Computed values

Selenium replacing oxygen in monoclinic hafnium oxide (O site with Hf coordination number 3 and average bond distance 2.08 Å, supercell moment 0 μB for charge +2, 1 μB for charge +1) was studied in DD-r²SCAN (remark: it has rearranged away from the named sites; a lower electronic state was found; one charge is never the lowest (negative U); such values missed their lab check), where its vertical emission energy if radiative (electron capture at charge +2) equals 1.51 eV and its vertical photoionization energy (electron release from charge +1) equals 5.72 eV.